TlMnPaSe$_{4}$ [P2$_{1}$/m, monoclinic] was studied in r²SCAN+rVV10, where its NN Mn–Se separation equals 2.43 Å, its NN Pa–Se separation equals 2.79 Å and its NN Tl–Se separation equals 3.09 Å.

Within r²SCAN+rVV10, Sr2PdPtBi4 [Amm2] is found to have a bandwidth of hyperbolic dispersion of 0.00 eV and an average interband ε₂ between 800 and 2500 nm of 31.

Hf$_{3}$Ir$_{2}$CuAl$_{3}$ [P$\bar{6}$2m, hexagonal] was studied in DFT (r2SCAN), where its DOS at E$_{F}$ with SOC equals 0.22 per eV per atom and its E$_{coh}$ with spin-orbit coupling equals 5.88 eV atom⁻¹.

CrFe3Pt12 [P4/mmm] was studied in DFT (r2SCAN), where its formation energy equals -0.31 eV atom⁻¹.